formula  symmetry  theory  isochoric specific heat at 298 K [J/(g K)]
MoZnO4  P-1  r²SCAN  0.501
Na2Ge3P3  C2/m  r²SCAN  0.508
TaBaF7  Pa-3  r²SCAN  0.413
VNaCs2Cl6  Fm-3m  r2SCAN+U+rVV10  0.429